Calculated properties

RPBE ΔSCF on r²SCAN+rVV10 geometries run on RuAl(110) (clean surface), C atom (in C4H9S; bonded to 2 H and 2 C; one of 2 alike) of reacted BuSH (split into C4H9S (on Ru) and H (on Ru)), surface coverage 1.00 nm⁻² (remark: its lab check passed, but had no case like this; other products may be lower) finished: BE(C 1s) relative to the Fermi edge with single-line experimental calibration = 284.72 eV